DFT results

crystal; system; method; remark; isotropic hyperfine constant a of the ¹H nucleus [MHz]; T(¹H) (A∥ = A_iso + 2T) [MHz]; N↑ − N↓ in the atom's Voronoi cell [electrons]
h-boron nitride; C–H complex (C_N–H_i), at the measured lattice, charge -1, spin 1/2, about C3v symmetry, nucleus: H with 1 C at 1.29 Å, part of the defect and with the most spin; DD-PBE0 on HSE06 geometries; this charge is never the stable one; 230; 21.1; 0.191
θ-aluminium oxide; vacancy–H complex (V_Al–H_i), charge 0, spin 1, on the Al site with 4 O at a mean 1.77 Å, about C1 symmetry, nucleus: H with 1 O at 0.97 Å, part of the defect, 6.21 Å from the atom with the most spin; PBEsol on HSE06 geometries; -; 0.01; 1.45; 0.002